PbCd2O4 (#55) was studied in r²SCAN+rVV10, where its V/N equals 13.2 A^3/atom.